Calculated properties

Within transition-state theory on rev-vdW-DF2//r2SCAN+rVV10, the reaction O-H* + Hf(MeCp)2Me(OMe) → O-Hf(MeCp)2Me* + MeOH (Hf(MeCp)2Me(OMe) = methoxo(methyl)bis(methylcyclopentadienyl)hafnium) at a full inhibitor layer of trimethoxy(propyl)silane (bound by Si(nPr)(OMe)3 + H* → SiC5H13O2* + CH4O; 2.8 per nm²) on amorphous SiO$_2$ surface bearing 4.1 OH groups per nm² (10 Pa gas pressure, 1.45 nm² cell) (remark: not checked against measurements; from a constrained structure, not a true saddle; one patch of a glass that a learned potential made; the final products' energy is unknown; the slab has a lower form; with estimated vibrations) is found to have a log10 of net reaction events per site per second at 150 °C, disregarding competing reactions of -52.7, a log10 of net reaction events per site per second at 250 °C, disregarding competing reactions of -43.5 and a log10 of net reaction events per site per second at 350 °C, disregarding competing reactions of -37.3.

Within transition-state theory on optB88-vdW//r2SCAN+rVV10, the reaction AlCl3 → AlCl2* + Cl* on bare W(110) slab (10 Pa gas pressure, 1.13 nm² cell) (remark: r2SCAN+rVV10 missed its lab check on sticking probabilities; an upper limit; no saddle was found) is found to have a log10 of net reaction events per site per second at 150 °C, disregarding competing reactions of 4.3, a log10 of net reaction events per site per second at 250 °C, disregarding competing reactions of 4.3, a log10 of net reaction events per site per second at 350 °C, disregarding competing reactions of 4.3 and a log10 of net reaction events per site per second at 450 °C, disregarding competing reactions of 4.2.

Within transition-state theory on rev-vdW-DF2//r2SCAN+rVV10, the reaction Hf(NMe2)4 → C8H23HfN4* + H* (by C-H scission; Hf(NMe2)4 = tetrakis(dimethylamido)hafnium) at a full inhibitor layer of iodoethane (bound by EtI → C2H4* + I* + ½ H2; 2.5 per nm²), less one molecule per cell, on bare Ru(0001) slab (10 Pa gas pressure, 1.57 nm² cell) (remark: not checked against measurements; assumes that the H is carried off; no path to this product was searched; the inhibitors move aside, over an unknown barrier; with estimated vibrations) is found to have a log10 of net reaction events per site per second at 150 °C, disregarding competing reactions of -0.1, a log10 of net reaction events per site per second at 250 °C, disregarding competing reactions of -1.3 and a log10 of net reaction events per site per second at 350 °C, disregarding competing reactions of -2.2.

The reaction [C6H6N]* + Hf(MeCp)2Me(OMe) → Me* + [C6H6N]Hf(MeCp)2(OMe) (Hf(MeCp)2Me(OMe) = methoxo(methyl)bis(methylcyclopentadienyl)hafnium) at a full inhibitor layer of aniline (bound by aniline + OH* → C6H6N* + H2O; 4.2 per nm²) on amorphous HfO$_2$ surface bearing 6.7 OH groups per nm² (10 Pa gas pressure, 1.19 nm² cell) was studied in transition-state theory on r2SCAN+rVV10 (remark: not checked against measurements; a higher saddle may lie on the way; from a constrained structure, not a true saddle; one patch of a glass that a learned potential made; with estimated vibrations), where its log10 of net reaction events per site per second at 150 °C, disregarding competing reactions equals -26.6, its log10 of net reaction events per site per second at 250 °C, disregarding competing reactions equals -22.3 and its log10 of net reaction events per site per second at 350 °C, disregarding competing reactions equals -19.4.

The reaction Mo(PhEt)2 → C16H19Mo* + H* (by C-H scission; Mo(PhEt)2 = bis(ethylbenzene)molybdenum) at a full inhibitor layer of acetic acid (bound by AcOH → C2H3O* + O* + ½ H2; 3.9 per nm²) on bare Mo(110) slab (10 Pa gas pressure, 1.54 nm² cell) was studied in transition-state theory on r2SCAN+rVV10 (remark: not checked against measurements; assumes that the H is carried off; with estimated vibrations), where its log10 of net reaction events per site per second at 150 °C, disregarding competing reactions equals -17.4, its log10 of net reaction events per site per second at 250 °C, disregarding competing reactions equals -14.4 and its log10 of net reaction events per site per second at 350 °C, disregarding competing reactions equals -12.4.

Within transition-state theory on HSE06-D3(BJ)//r2SCAN+rVV10, the reaction Cl* + SiH3Me → H* + SiH2MeCl (SiH3Me = methylsilane) on Si0.5Ge0.5(100)-(2×1), with one Cl on each dimer atom (1.22 nm² cell, gas at 10 Pa) (remark: r2SCAN+rVV10 missed its lab check on sticking probabilities; one random arrangement of the alloy) is found to have a log10 of net reaction events per site per second at 150 °C, disregarding competing reactions of -11.1, a log10 of net reaction events per site per second at 250 °C, disregarding competing reactions of -8.8, a log10 of net reaction events per site per second at 350 °C, disregarding competing reactions of -7.2 and a log10 of net reaction events per site per second at 450 °C, disregarding competing reactions of -6.1.

Within transition-state theory on r2SCAN+rVV10, the reaction [C5H9O2]* + MoCl5 → Cl* + [C5H9O2]MoCl4* at a full inhibitor layer of pivalic acid (bound by tBuCOOH → C5H9O2* + ½ H2; 3.9 per nm²) on clean TiN(100) surface (10 Pa gas pressure, 1.78 nm² cell) (remark: not checked against measurements; each molecule is taken to wait as the bound ion; from a constrained structure, not a true saddle; the adsorbed precursor is ionized, so this holds only at about one per cell; the final products' energy is unknown; the reference layer relaxed to a lower form; with estimated vibrations) is found to have a log10 of net reaction events per site per second at 250 °C, disregarding competing reactions of -23.7, a log10 of net reaction events per site per second at 400 °C, disregarding competing reactions of -17.6 and a log10 of net reaction events per site per second at 550 °C, disregarding competing reactions of -14.8.

The reaction [C5H7O2]* + MoO2Cl2 → Cl* + [C5H7O2]MoO2Cl* at a full inhibitor layer of acetylacetone (enol) (bound by Hacac + OH* → C5H7O2* + H2O; 3.6 per nm²), less one molecule per cell, on amorphous Al$_2$O$_3$ surface bearing 7.2 OH groups per nm² (10 Pa gas pressure, 1.11 nm² cell) was studied in transition-state theory on rev-vdW-DF2//r2SCAN+rVV10 (remark: not checked against measurements; a surface atom is drawn up, over an unknown barrier; from a constrained structure, not a true saddle; one patch of a glass that a learned potential made; the product can fall back, so it assumes a further step that takes 1 s; the slab has a lower form; the top may be a constrained point on the way into the layer; with estimated vibrations), where its log10 of net reaction events per site per second at 250 °C, disregarding competing reactions equals -13.5, its log10 of net reaction events per site per second at 400 °C, disregarding competing reactions equals -13.5 and its log10 of net reaction events per site per second at 550 °C, disregarding competing reactions equals -13.4.